First-principles data

Crystal  System  Theory  Remark  Result
gaseous tin dichloride (SnCl2)  Cl atom (bonded to Sn; one of 2 alike), isolated molecule  r2SCAN+rVV10  -  Cl-Sn bond distance 2.37 Å
Si(100)-(2×1), with one Cl on each dimer atom  surface Cl atom (bonded to Sn of the adsorbate; 2.9 Å above the adsorbate-free surface's top heavy atom) beside reacted Sn(NMe2)4 (split into C4H12Cl2N2Sn (with Cl2 from the slab, with no bond to the surface) and 2 × C2H6N (on Si)), coverage 0.85 per nm²  r2SCAN+rVV10  other products may be lower  Cl–Sn(ads) bond length 2.42 Å